CdCr₂S₄ thiospinel, structure from r2SCAN relaxation by G0W0 from r2SCAN+U → computed minimum direct energy gap 2.48 eV
chalcopyrite CuGaSe₂ by LAK → computed minimum direct energy gap 0.67 eV; vs experimental value: band gap 1.6 eV